First-principles data

Q: What does PET-OMat-S (machine-learned potential) give for Fe<sub>2</sub>GeMn in F-43m?
A: The atomic volume is 11.8 Å^3/atom.

Q: What does WC give for a (001) film of ordered Cd<sub>0.5</sub>Hg<sub>0.5</sub>Te (~12 Å thick, indexed on the ordered crystal's axes, outermost Te replaced by Se)?
A: The calculated min. direct gap is 0.874 eV.

Task: estimate the DFT (PBEsol) result for Ga at the In position (GaIn) in InNb in I4/mmm (1/12 substitution).
Answer: density of states within about 0.4 eV of the Fermi energy 0.615 states/eV per atom

Task: estimate the r2SCAN+D3(BJ)-ATM result for B at the Ga position (BGa) in beta-GaSe in P6<sub>3</sub>/mmc (1/16 substitution) (remark: doubtful: it includes the strain energy of another functional's geometry).
Answer: substitution energy 1.84 eV

Q: What does PET-OMat-S (machine-learned potential) give for In<sub>2</sub>MgSr<sub>3</sub> in P4/mmm (remark: doubtful: it relaxed to a cell whose proportions differ from the given one's by over 8%)?
A: The elastic tensor component C<sub>44</sub> is 25.38 GPa, the isotropic Poisson ratio (VRH) is 0.220, the isotropic aggregate V<sub>P</sub> is 3.472 km/s, the polycrystalline transverse sound velocity is 2.080 km/s and the θ<sub>D</sub> from elastic constants is 210.0 K.

Task: estimate the BEEF-vdW result for the (110) surface of AlMoRu in I4mm (t<sub>film</sub> = 10.4 Å).
Answer: work function φ 4.78 eV

Task: estimate the AM05 result for the (0001) surface of Al<sub>3</sub>Mo<sub>2</sub>V<sub>2</sub> in R-3m (t<sub>film</sub> = 12.3 Å).
Answer: density of states within about 0.2 eV of the Fermi energy 0.786 states/eV per atom

Q: What does DFT (r2SCAN) give for ZrS in P4/nmm?
A: The lattice parameter a is 3.600 Å and the lattice parameter c is 5.552 Å.
Experimentally, it has a = 3.55, c = 6.31 Å (tetragonal).